Computed values

1. TiI4 adsorbed on Al-terminated γ-TiAl(110) precovered with 3.7 CH3CH(CH2)CH3 per nm², slab cell with a surface area of 1.37 nm²: rev-vdW-DF2 (remark: the surface itself rearranges; an adsorbed state may be short-lived; may include a further rebuilding of the surface) longest Ti–I bond in the adsorbed species 2.62 Å